Simulation summary

According to optB86b-vdW, O substituting for N (site 3 of 4) in In3N2P in P1 (1 in 8) (remark: doubtful: it includes the strain energy of another functional's geometry) has a ΔE_sub of -2.51 eV. At the r2SCAN meta-GGA level, Yb_Y (site 1 of 2) in YSi3 in No. 139 (1 of 8 replaced) shows a ΔE_sub of 0.00 eV. At the SevenNet-0 (machine-learned potential) level, Ag_Rh in Zr5Rh2Pt in No. 69 (1 of 8 replaced) (remark: doubtful: it relaxed to a cell whose proportions differ from the given one's by over 8%) shows a ΔE_sub of 1.55 eV. According to rSCAN, Zr substituting for Ir in IrO2 in P42/mnm (1 in 8) (remark: doubtful: it includes the strain energy of another functional's geometry) has a ΔE_sub of -7.27 eV.